Crystal; System; Method; Remark; Al-H distance in the transition state (breaking bond) [Å]; Magnitude of the transition state's imaginary frequency (rigid slab) [cm-1]; Net Bader charge on the adsorbate in the transition state [e]; Zero-point correction to the forward barrier [eV]
surface reaction AlH(CH3)2Cl_ads → Al(CH3)2Cl_ads + H_ads on RuAl(110), Al/Ru termination; -; rev-vdW-DF2; "the saddle is mainly another motion than the bond's breaking; further bonds break past the saddle"; 2.26; 13; -0.45; -0.01
AlHCl–H bond-breaking step AlH2Cl* → AlHCl* + H* on Al-terminated D023-ZrAl3(110); -; rev-vdW-DF2; -; 3.00; 273; -1.38; -0.06
AlH(CH3)* → Al(CH3)* + H* on η2-CuAl(001) (Al/Cu-terminated, axis convention b < c < a); -; rev-vdW-DF2; -; 2.55; 400; 0.25; -0.07
AlH(CH3)2(ads) → Al(CH3)2(ads) + H(ads) on acac-precovered (2.5 nm⁻²) Al/Sc-terminated Al3Sc(111); 2.03 nm² cell, acac: acetylacetonate; rev-vdW-DF2; the layer rearranges into a higher form than its reference, and a lower one may exist; 2.12; 224; -0.84; -0.06
reaction AlH(CH3)2* → Al(CH3)2* + H* on Al-terminated γ-TiAl(110) precovered with 8.8 Cl per nm²; lateral cell area: 1.37 nm²; rev-vdW-DF2; "the layer has a lower arrangement that the search missed; the surface itself rearranges; counts from the reactant's rearranged layer; the top may be too high, as its layer is in a higher form than the reactant's; the search may have missed a lower arrangement of the layer; may include a further rebuilding of the surface; the layer is metastable"; 2.20; 40; 0.16; -0.03